Simulation summary

Sr2LuBiO6 in P21/c, (010) surface, 11.9 Å film
functional: r2SCAN meta-GGA
valence band maximum below the vacuum level: 5.76 eV

FrAsH in #12, (010) surface plane, 5.7 Å film
functional: r2SCAN meta-GGA
valence band maximum below the vacuum level: 1.67 eV

ZnSnSbBi in R3m, (11-20) surface, 9.1 Å film
functional: HSE06 hybrid DFT
remark: doubtful: this k-mesh is coarse for a metal
valence band maximum below the vacuum level: 4.53 eV

ScCuSe2, (110) film, about 11 Å thick (on the ordered crystal's own axes), with S for the outermost Se
functional: HSE06 hybrid DFT
valence band maximum below the vacuum level: 5.68 eV

GeO2 in Pnma, (100) surface, 7.2 Å film
functional: r2SCAN meta-GGA
valence band maximum below the vacuum level: 6.75 eV

Ga₄InSb₅ in #44, (010) surface plane, 10.9 Å film
functional: DFT (PBEsol)
valence band maximum below the vacuum level: 4.43 eV

Ga₂STe₂ in #44, (100) surface plane, 12.3 Å film
functional: DFT-LDA
valence band maximum below the vacuum level: 5.53 eV

AgNaN₂O₄ in #43, (100) surface plane, 9.6 Å film
functional: BLYP
valence band maximum below the vacuum level: 5.31 eV

MgGe₂I₆ in #12, isolated sheet, 1 layer
functional: r2SCAN+rVV10
valence band maximum below the vacuum level: 5.97 eV

AlInPAs in #31, (100) surface plane, 4.1 Å film
functional: r2SCAN meta-GGA
valence band maximum below the vacuum level: 5.83 eV

Na2TlPO4 in I-42m, (100) surface, 11.2 Å film
functional: r2SCAN+D3(BJ)
valence band maximum below the vacuum level: 6.04 eV

Cd3SnSe4 in I-42m, (100) surface, 15.6 Å film
functional: DFT (PBEsol)
valence band maximum below the vacuum level: 4.94 eV